Crystal	Symmetry	System	Method	Remark	Result
Bi₄Nb₂O₁₁	P-1, No. 2	(001) slab, outermost layer a half-occupied layer of O, subsurface O, from the bulk band edges	r²SCAN	-	EA 4.03 eV
CsMnI₃	P6₃/mmc, No. 194	(11-20) slab, outermost layer a half-occupied layer of CsMnI, subsurface 2 I, from the bulk band edges	r²SCAN+U+rVV10	-	ionization potential (IP) 5.56 eV
Mn₄Ta₂O₉	P-3c1, No. 165	-	r²SCAN+U	-	ΔHf -2.62 eV atom⁻¹
Nb₅N₆	P6₃/mcm, No. 193	single aluminum impurity atom	r²SCAN	it replaces Nb	solution energy E_sol at solute saturation 0.25 eV; ΔV -4.2 Å³ per solute atom
HfOS	P213	Al on Hf's site, in the growth that favours it most	r²SCAN with HSE06 band edges	further charges may be stable	E_f(q = 0, EF = E_VBM) 2.98 eV; E_f(q = -1, EF = E_VBM) 3.81 eV
Ba₂Sr₂Bi₂O	I4/mmm, No. 139	(100) slab, outermost layer Ba₂Sr₂Bi₂O, subsurface Ba₂Sr₂Bi₂O, from the bulk band edges	r²SCAN+rVV10	-	EA 2.52 eV
ordered GeTe₀.₅Se₀.₅	Pm, No. 6	hydrogen interstitial (Hᵢ)	r²SCAN+rVV10 with HSE06 band edges	-	acceptor level (-/0) above Ev 0.00 eV; acceptor level (-/0) below Ec 0.20 eV
MgZn2Se3	Cc	Zn on Se's site, site 4a at 0.37 0.24 0.63	r²SCAN with HSE06 band edges	further charges may be stable	no. of unpaired electrons for defect charge +2 0.00; no. of unpaired electrons for defect charge +1 1; no. of unpaired electrons for defect charge 0 0.00; no. of unpaired electrons for defect charge -1 1
Ga₂SiS	I-42d, No. 122	gallium-site gadolinium (Gd_Ga)	HSE06	4f levels left out	transition level (0/2+) above Ev 0.55 eV; transition level (0/2+) below Ec 1.57 eV; acceptor level (-/0) above Ev 2.06 eV; acceptor level (-/0) below Ec 0.06 eV
polar orthorhombic HfO₂	Pca2₁, No. 29	hafnium-site lutetium (Lu_Hf)	r²SCAN	-	acceptor level (-/0) above Ev 0.03 eV
χ-WCo₃	-	single zirconium impurity atom	r²SCAN	it replaces W; with a chemical potential of 0.0 eV for the replaced atom	E_sol relative to the pure solute element -0.39 eV
β-Sn	I41/amd	dilute Al solute	r²SCAN	it replaces Sn	E_sol relative to the pure solute element 0.38 eV; ΔV -9.7 Å³ per solute atom; E_bind of the solute with its most strongly bound neighboring vacancy -0.07 eV
Ga₂CrMoO₆	C2/c, No. 15	(100) slab, outermost layer Ga, subsurface O	r²SCAN+U	-	height of occupied surface states above the valence-band maximum (VBM) 0.80 eV; tensile surface stress τ averaged over in-plane directions -1.5 N/m
ScNbB₄	Immm, No. 71	single silicon impurity atom	r²SCAN	it replaces B; with a chemical potential of -1.15 eV for the replaced atom	E_sol relative to the pure solute element 1.35 eV
scheelite-type SrMoO₄	-	oxygen-site carbon (C_O)	HSE06	further charges may be stable	transition level (3+/4+) above Ev 2.12 eV; transition level (3+/4+) below Ec 3.13 eV; triple donor level (2+/3+) above Ev 2.35 eV; triple donor level (2+/3+) below Ec 2.89 eV; transition level (0/2+) above Ev 3.22 eV; transition level (0/2+) below Ec 2.02 eV
alpha-quartz GeO2	P3121	F on O's site next to a vacancy of Ge	HSE06	a lower state of F_O–v_Ge(+2) may be missing; F_O–v_Ge can rearrange into a lower defect; v_Ge can rearrange into a lower defect	pairing energy for Fermi level at the host's own trapped hole's level (energy cost of separating the pair) 4.22 eV